Computed values

neutral complex [SnCl3(OH)(H2O)2] in water, octahedral, spin multiplicity 1 by B3LYP-D4/C-PCM with no outer waters => bond distance d(O–H) for the H with the most positive atomic charge 0.974 angstrom, zero point energy E_ZP 172.1 kJ/mol, coordination number of Sn 6
layered Ruddlesden-Popper perovskite Sr5Ti4O13, (001) film at +2% biaxial strain, space group Cmc21 by r2SCAN+rVV10 (remark: not checked against measurements) => total-energy difference (strained minus stress-free cell) 178.6 meV per formula unit, average in-plane normal stress (positive in tension) 4.6 GPa
Y2MgCu2 (P4/mbm, No. 127), r²SCAN geometry by HSE06 => areal ballistic conductance for transport normal to the (001) plane 0.601 ×10¹⁵ S/m², areal ballistic conductance for transport normal to the (100) plane 0.611 ×10¹⁵ S/m², areal ballistic conductance for transport normal to the (110) plane 0.602 ×10¹⁵ S/m², areal ballistic conductance for transport normal to the (101) plane 0.656 ×10¹⁵ S/m², areal ballistic conductance for transport normal to the (111) plane 0.664 ×10¹⁵ S/m²
surface reaction Al(CH3)2Cl_ads → Al(CH3)Cl_ads + CH3_ads on Al3Ta(110), Al termination by r2SCAN+rVV10//rev-vdW-DF2 (remark: the same calculation in rev-vdW-DF2 missed its lab check; the saddle has no imaginary mode on a rigid slab) => activation energy from the adsorbed reactant 0.47 eV, transition-state level on the energy profile, with the gas-phase reactant as zero -1.23 eV
amorphous multicomponent oxide with In, Ga and Zn cations in a mole ratio of 1:2:1, O atom (neighbours Ga at 1.85 Å (which has 4 O), In at 2.03 Å (4 O), In at 2.13 Å (5 O); 5.2 Å from the defect) at an O vacancy holding one H (charge 0; as H on metal; the missing O was bonded to 1 In and 2 Ga; nearest metals Ga at 1.9 Å, In at 2.1 Å, Ga at 2.6 Å, Zn at 2.7 Å and In at 3.3 Å) by HSE06 on r2SCAN geometries (remark: a learned potential made the glass; this form is never the stable one in HSE06) => s-orbital spin population in the atom's PAW sphere 0.003 electrons, p-electron spin moment of the atom within its PAW sphere 0.037 electrons
alpha-quartz SiO2, Ga dopant on a Si site paired with H in an interstitial position (Ga_Si–H_i), μ_tot(q = +1) = 1 μB, μ_tot(q = 0) = 0 μB by DD-r2SCAN (remark: such values missed their lab check) => structural relaxation energy of the q = +1 state from the atomic positions of the q = 0 state 1.50 eV, dimensionless Huang–Rhys coupling constant S for the defect relaxing in charge state +1 from its charge 0 geometry 33, effective phonon energy ħΩ in charge state +1, along the +1/0 configuration coordinate 39 meV, structural relaxation energy of the q = 0 state from the atomic positions of the q = +1 state 1.77 eV, dimensionless Huang–Rhys coupling constant S for the defect relaxing in charge state 0 from its charge +1 geometry 32, effective phonon energy ħΩ in charge state 0, along the +1/0 configuration coordinate 49 meV
gas-phase bond fission of RuH(PF3)4 yielding Ru(PF3)4 + H by B2GP-PLYP-D3(BJ)//ωB97X-D3(BJ) (remark: not checked against measurements) => dissociation energy at 0 K 2.59 eV
AuCu3-type YIn3 (Pm-3m, No. 221) by r2SCAN + Boltzmann transport with electron-phonon scattering (remark: this method missed its lab check) => intrinsic (phonon-limited) resistivity ρ at 295 K 13.4 uOhm cm, carrier mean free path of the electrons at 295 K, as the ρλ product over the electron-phonon resistivity 8.41 nm
AbbA BccB-stacked parallel GaSe bilayer, site order bottom to top, uppercase = anion, E_ext = D/ε0 along +z (up), fixed ions, ΔV = V_vac(top) − V_vac(bottom), bare E_ext drop excluded by LDA (remark: not checked against measurements) => potential step ΔV under a vertical field of 2 V/nm 2670.2 mV
bare copper(111), reaction Mo(NtBu)2(NMe2)2 → Mo(NtBu)2(NMe2)* + NMe2* (Mo(NtBu)2(NMe2)2 = bis(tert-butylimido)bis(dimethylamido)molybdenum), supercell area of 1.48 nm² by RPBE//r2SCAN+rVV10 (remark: r2SCAN+rVV10 missed its lab check on barriers) => activation barrier from the adsorbed state 0.75 eV, saddle-point energy relative to the isolated reactants 2.69 eV
CH3CCHC(CH2)O* → CH3CCHC(CH)O* + H* on Mo(321) by rev-vdW-DF2 (remark: not checked against measurements) => Δ_rE for separately adsorbed species -0.41 eV
freestanding (100)-oriented antipolar Pbca HfO2 thin film with a thickness of 6 cation layers, orientation given for a 10.0 × 5.2 × 5.0 Å bulk cell, each surface carrying 1 adsorbed HCl per 26 Å² by r2SCAN on r2SCAN+rVV10 geometries (remark: not checked against measurements; sensitive to the arrangement of H) => magnitude of the vacuum potential step across the slab 0.00 eV
α-Al2O3 (R-3c, No. 167), O interstitial (O_i), μ_tot(q = +2) = 2 μB, μ_tot(q = +1) = 1 μB by r²SCAN (remark: the same atoms are lower as another defect; the spin is unsure; one charge would lose its carrier to a band; from an extrapolated curve; such barriers missed their lab check, and real ones can be far lower) => E_b,p (classical, CC diagram, q = +1 before capture) 0.42 eV, Marcus barrier for hole capture in charge state +1 0.43 eV
the aqueous oxidation of the Si-Si bond of Si(OSiH3)2(SiH3)-SiH3 (a cluster model of silicon under its native oxide) by HO2⁻, 3 further explicit waters, etchant at 1 mol/L, multistep oxidation by PBE0-D3(BJ)/SMD//B3LYP-D4 (remark: this method missed its lab check; the change with temperature is unreliable; rough, as its top isn't a saddle) => log10 of the pseudo-first-order Eyring rate constant per bond in s⁻¹ at 80 °C and 1 mol/L etchant 7.0
cubic zinc-blende Al0.75Sc0.25N with 2.08% of the cations substituted by In, zero stress, one Al35Sc12InN48 special quasirandom structure (SQS) by HSE06 on r2SCAN+rVV10 geometries (remark: not checked against measurements) => energy difference from the wurtzite phase, E − E_wurtzite 102.9 meV per formula unit
the gas-phase dissociative ionization e⁻ + GaMe3(OH2) → GaMe3⁺ + H2O + 2 e⁻ by r2SCAN-D4//ωB97X-D3(BJ) (remark: not checked against measurements) => E_th (thermochemical, 0 K) 8.76 eV